{"formula": "rock-salt GeSe", "sg": "#225", "xc": "DFT (LDA)", "a [Å]": 5.516, "ρ_calc [g/cm3]": 6.001, "average nearest-neighbor distance ⟨d_NN⟩ [Å]": 2.758, "experimental value": "a = 5.73 Å (high-temperature cubic B1); GeSe (orthorhombic, Pnma): density = 5.6 g/cm³ (298 K)"}
{"formula": "Sr2ZnH6", "sg": "I4/mmm", "xc": "DFT (r2SCAN)", "remark": "doubtful: it includes the strain energy of another functional's geometry", "heat of formation [eV per atom]": -0.45}
{"formula": "PbCdS2", "sg": "#156", "xc": "DFT (PBE)", "ρ_calc [g/cm3]": 5.188, "average nearest-neighbor distance ⟨d_NN⟩ [Å]": 2.641, "a [Å]": 4.259, "lattice parameter c [Å]": 7.819, "mean distance between the S site and its first-shell neighbors [Å]": 2.673}
{"formula": "Hf4ZrNbN6", "sg": "#156", "xc": "PET-OMat-S (machine-learned potential)", "remark": "without LO-TO splitting", "highest Γ-point phonon frequency [cm⁻¹]": 533}
{"formula": "ordered Ga0.875Al0.125P0.375As0.625", "sg": "#8", "case": "uniaxial [001] strain of -1.5%", "xc": "HSE06@PBE", "calculated E_g [eV]": 1.47}
{"formula": "FeCo4", "sg": "#12", "case": "uniaxial [100] strain of +3%", "xc": "optB88-vdW", "mean density of states in a window of roughly ±0.2 eV centred on E_F [states/eV per atom]": 1.050, "spin polarization ratio near the Fermi energy [%]": -65.89, "maximum site-projected spin moment [μ_B]": 2.546}
{"formula": "Co3S4", "sg": "Fd-3m", "case": "+2.25% biaxial strain in the (001) plane", "xc": "DFT (r2SCAN)", "frequency of the lowest Γ-point optical mode (negative values denote imaginary frequencies) [cm⁻¹]": 150.0}
{"formula": "rhombohedral Bi", "sg": "R-3m", "case": "-1% biaxial strain in the (0001) plane", "xc": "DFT (r2SCAN)", "frequency of the lowest Γ-point optical mode (negative values denote imaginary frequencies) [cm⁻¹]": 92.79}
{"formula": "TiO2", "sg": "#154", "case": "under biaxial strain of +1.6% in the (0001) plane", "xc": "PBE+D2", "calculated minimum vertical band gap [eV]": 3.490, "experimental value": "unstrained TiO2 (anatase, I41/amd): smallest direct gap = 3.5 eV"}
{"formula": "delta′-NbN", "sg": "P63/mmc", "case": "+1% uniaxial strain along [0001]", "xc": "DFT (PBEsol)", "mean density of states in a window of roughly ±0.2 eV centred on E_F [states/eV per atom]": 0.197, "mean magnitude of the group velocity on the Fermi surface [10⁵ m/s]": 4.589, "energy difference ΔE with respect to the unstrained lattice [meV atom⁻¹]": 1.793, "stress along the uniaxial loading direction (positive for tension) [GPa]": 5.699}
{"formula": "CaMg2Sb2", "sg": "#164", "case": "fixed CaMg2Bi2 cell", "xc": "RPBE", "calculated minimum vertical band gap [eV]": 1.227}
{"formula": "Mn3CoCu2Al6", "sg": "#123", "case": "under an applied pressure of 5 GPa", "xc": "DFT (PBEsol)", "mean atomic volume [Å3/atom]": 12.1}
{"formula": "Sn5SSe4", "sg": "R-3m", "case": "+1% biaxial strain in the (0001) plane", "xc": "PET-OMAD-S (machine-learned potential)", "energy difference ΔE with respect to the unstrained lattice [meV atom⁻¹]": 0.850, "⟨σ_∥⟩ (tension positive) [GPa]": 0.540}
{"formula": "TiW", "sg": "#11", "case": "under biaxial strain of +1.5% in the (001) plane", "xc": "DFT (PBEsol)", "mean density of states in a window of roughly ±0.2 eV centred on E_F [states/eV per atom]": 1.161, "mean magnitude of the group velocity on the Fermi surface [10⁵ m/s]": 3.323, "energy difference ΔE with respect to the unstrained lattice [meV atom⁻¹]": 5.683, "⟨σ_∥⟩ (tension positive) [GPa]": 3.822}
{"formula": "MnIr2NiAl4", "sg": "#65", "case": "fixed MnCo2NiAl4 cell", "xc": "DFT (PBEsol)", "total magnetic moment per atom [μB/atom]": 0.12}
{"formula": "InGaSSe", "sg": "P-3m1", "case": "+3.6% biaxial strain in the (0001) plane", "xc": "PET-MAD-S 1.6+D3(BJ) (machine-learned potential)", "mean atomic volume [Å3/atom]": 26.5}
{"formula": "ordered Al0.75In0.25P", "sg": "#215", "xc": "GLLB-SC", "conduction-band effective mass [m_0]": 0.37}
{"formula": "ordered AlP0.5Sb0.5", "sg": "#115", "xc": "PBEsol+D3(BJ)", "heat of formation [eV per atom]": -0.21}
{"formula": "ordered LaGa0.5Al0.5O3", "sg": "#87", "xc": "MACE-MPA-0 (machine-learned potential)", "mean atomic volume [Å3/atom]": 11.6}
{"formula": "Zr2Mo2C3Si", "sg": "#186", "case": "uniaxial [1-100] strain of +0.75%", "xc": "DFT (r2SCAN)", "mean density of states in a window of roughly ±0.4 eV centred on E_F [states/eV per atom]": 0.360, "energy difference ΔE with respect to the unstrained lattice [meV atom⁻¹]": 0.692, "stress along the uniaxial loading direction (positive for tension) [GPa]": 2.225}
{"formula": "LiCaGa", "sg": "P-6m2", "case": "-0.8% biaxial strain in the (0001) plane", "xc": "DFT (r2SCAN)", "mean atomic volume [Å3/atom]": 23.0}
{"formula": "Li2CuF4", "sg": "#14", "xc": "CHGNet 0.3.0 (machine-learned potential)", "mean atomic volume [Å3/atom]": 10.2}
{"formula": "Bi3Sb", "sg": "#8", "case": "uniaxial [100] strain of +2.25%", "xc": "r2SCAN+D4", "remark": "doubtful", "mean density of states in a window of roughly ±0.2 eV centred on E_F [states/eV per atom]": 0.065}
{"formula": "Sn2ZnF6", "sg": "#71", "xc": "DFT (PBE)", "remark": "doubtful: it includes the strain energy of another functional's geometry", "heat of formation [eV per atom]": -2.17}
{"formula": "IrPdNi2Si4", "sg": "#6", "xc": "DFT (PBEsol)", "ρ_calc [g/cm3]": 8.378, "average nearest-neighbor distance ⟨d_NN⟩ [Å]": 2.318, "a [Å]": 5.394, "b [Å]": 3.299, "lattice parameter c [Å]": 5.884, "conventional unit-cell parameter β [degrees]": 90.24}
{"formula": "TiNiSi4", "sg": "#22", "case": "under an applied pressure of 20 GPa", "xc": "DFT (PBEsol)", "mean density of states in a window of roughly ±0.2 eV centred on E_F [states/eV per atom]": 0.528}
{"formula": "SiGe7", "sg": "P-43m", "xc": "GFN1-xTB (tight binding)", "mean atomic volume [Å3/atom]": 24.0}
{"formula": "HgZnSeTe", "sg": "Pmm2", "xc": "hybrid DFT (HSE06)", "calculated E_g [eV]": 0.55}
{"formula": "ZnSnO3", "sg": "#161", "xc": "DFT (PBE)", "remark": "without LO-TO splitting", "highest Γ-point phonon frequency [cm⁻¹]": 641}
{"formula": "L10 PtPd", "case": "under biaxial strain of -0.5% in the (001) plane", "xc": "DFT (PBEsol)", "mean density of states in a window of roughly ±0.2 eV centred on E_F [states/eV per atom]": 1.822, "energy difference ΔE with respect to the unstrained lattice [meV atom⁻¹]": 0.627, "⟨σ_∥⟩ (tension positive) [GPa]": -1.139}
{"formula": "bcc Fe", "sg": "#229", "xc": "DFT (PBE)", "mean density of states in a window of roughly ±0.2 eV centred on E_F [states/eV per atom]": 0.966, "mean magnitude of the group velocity on the Fermi surface [10⁵ m/s]": 3.995, "spin polarization ratio near the Fermi energy [%]": 46.25, "polycrystalline shear modulus in the Voigt-Reuss-Hill approximation [GPa]": 83.95, "modulus of elasticity (Hill average) [GPa]": 220.5, "elastic stiffness coefficient c11 [GPa]": 286.2, "experimental value": "shear modulus = 82 GPa (polycrystal, electrolytic), Young's modulus = 210 GPa (99% Fe), C11 = 237 GPa (bcc, 250 K)"}
{"formula": "MoNb", "sg": "P4/mmm", "xc": "DFT (PBE)", "ρ_calc [g/cm3]": 9.130, "average nearest-neighbor distance ⟨d_NN⟩ [Å]": 2.677, "a [Å]": 2.677, "lattice parameter c [Å]": 4.793, "average of the 12 shortest interatomic distances from the Nb site [Å]": 2.928}